formula	space group	system	theory	remark	result
Cs2KCr3H12	R-3m	-	r2SCAN	-	shear modulus 19 GPa; elastic modulus 47 GPa
AgMo2AsS3	Pm	-	r2SCAN+rVV10	-	shear modulus 26 GPa; elastic modulus 67 GPa
(102)-oriented Zr2VCrAs2 surface	Pmc2_1	-	r2SCAN	-	surface energy γ 1.48 J m⁻²
Cr3Zn	Pm-3n	double counting: fixed, bands: pbesol, kelvin: 600	PBEsol+DMFT at 600 K with a fixed double counting	-	share of the density of states projected onto magnetic ions at the poorer gap edge in dynamical mean-field theory (0 if there is no gap or a wide band sets it) 0.00 %
ordered Ga0.2Al0.8N	I-4	-	r2SCAN	-	cell volume per atom 10.6 Å³ per atom
CsCuTe3	C2/c	-	HSE06	-	computed band gap 0.48 eV
Mn(NH2)2	I-42d	-	derived from the RPA on the spins' coupling (on r2SCAN+U's orbitals)	-	RPA stabilisation of the most favourable antiparallel state with respect to the ferromagnet 81 meV per magnetic atom
Cu3AlAs2	Aem2	-	r2SCAN+rVV10	-	ΔH_f -0.02 eV/atom
HfNi4As4	P21/m	-	r2SCAN+rVV10	-	cell volume per atom 14.5 Å³ per atom
Al	Fd-3m	-	r2SCAN	-	net magnetic moment μ 0.00 μB/atom
(001)-oriented NaCdP surface	P4/nmm	-	r2SCAN	-	ionization potential 2.78 eV
Co5Al2Te3	P2_1/m	-	r2SCAN+rVV10	the magnetic order is undecided	net magnetic moment μ 0.49 μB/atom